Calculations on NbRh4Pt4 (I4/mmm) with r2SCAN meta-GGA yield a Nb-4d N(E_F) per eV per Nb atom of 0.20, a Rh-4d N(E_F) per eV per Rh atom of 1.07 and a Pt-5d N(E_F) per eV per Pt atom of 0.58.
With r2SCAN meta-GGA, we obtain for ScNi2Sb (P6_3/mmc) a Sc-3d N(E_F) per eV per Sc atom of 0.67, a Ni-3d N(E_F) per eV per Ni atom of 0.77, a Sb-5s N(E_F) per eV per Sb atom of 0.013 and a Sb-5p N(E_F) per eV per Sb atom of 0.51.